First-principles data

- AlSb, Zr<sub>Al</sub> center, defect charge +1, concentration 1e20 cm⁻³, carrier-phonon scattering not included: r²SCAN + T-matrix and Boltzmann transport (remark: this method missed its lab check on dopants that give free carriers; the defect's scattering is probably a little low) mean phonon-defect scattering rate (0.5 THz) 0.20 ns⁻¹, mean phonon-defect scattering rate (1 THz) 5.4 ns⁻¹, mean phonon-defect scattering rate (1.5 THz) 140 ns⁻¹, mean phonon-defect scattering rate (2 THz) 84 ns⁻¹, mean phonon-defect scattering rate (3 THz) 51 ns⁻¹
- ZnO, Au<sub>Zn</sub> center, q = +1, Au relaxed off-site, no electron–phonon scattering, defect density 1e20 cm⁻³: HSE06 (partly with r²SCAN force constants) + T-matrix and Boltzmann transport (remark: the same calculation in r2SCAN missed its lab check on dopants that give free carriers; the defect's scattering is probably a little low; the longest shear waves are probably too slow) mean phonon-defect scattering rate (0.5 THz) 0.074 ns⁻¹, mean phonon-defect scattering rate (1 THz) 1.6 ns⁻¹
- monoclinic ZrO<sub>2</sub> (P2<sub>1</sub>/c, monoclinic), Fe<sub>Zr</sub> center, defect conc. 1E20/cm3, q = -1, 5 unpaired e⁻, excl. free-carrier scattering: HSE06 (partly with r²SCAN force constants) + T-matrix and Boltzmann transport (remark: the same calculation in r2SCAN missed its lab check on dopants that give free carriers; the defect's scattering is probably a little low; leaves out scattering by the defect's spin or reorientation; the host's anharmonic force constants fit less well than usual) mean phonon-defect scattering rate (1.5 THz) 3.5 ns⁻¹, mean phonon-defect scattering rate (2 THz) 17 ns⁻¹, mean phonon-defect scattering rate (3 THz) 83 ns⁻¹, mean phonon-defect scattering rate (4 THz) 60 ns⁻¹, mean phonon-defect scattering rate (6 THz) 61 ns⁻¹, mean phonon-defect scattering rate (8 THz) 77 ns⁻¹
- 4H-SiC (P6<sub>3</sub>mc, hexagonal), Ba<sub>C</sub> center, 4H, C(h) site, charge state +2, 2 unpaired electrons, free-carrier scattering neglected, defect concentration 1×10²⁰ cm⁻³: r²SCAN + T-matrix and Boltzmann transport (remark: this method missed its lab check on dopants that give free carriers; the defect's scattering is probably a little low; leaves out scattering by the defect's spin or reorientation) mean phonon-defect scattering rate (2 THz) 7.4 ns⁻¹, mean phonon-defect scattering rate (3 THz) 780 ns⁻¹, mean phonon-defect scattering rate (4 THz) 41 ns⁻¹, mean phonon-defect scattering rate (6 THz) 43 ns⁻¹, mean phonon-defect scattering rate (8 THz) 120 ns⁻¹, mean phonon-defect scattering rate (12 THz) 180 ns⁻¹